DFT results

According to PBE+U, MnNi2O4 [Fd-3m] has a net spin moment of 1.00 μB/atom.
At the DFT-PBE level, PtFeCo$_3$Ni$_3$ [#99] shows a net spin moment of 1.26 μB/atom.
According to DFT-r2SCAN, LaBi$_2$FeO$_6$ [#146] (under an applied pressure of 20 GPa) has a net spin moment of 0.50 μB/atom.
According to DFT-r2SCAN, half-Heusler DyPtBi (biaxially strained by +1% in the (001) plane) (remark: doubtful: the cells may be in different spin or electronic states, so their differences needn't come from the stated change) has a net spin moment of 1.60 μB/atom.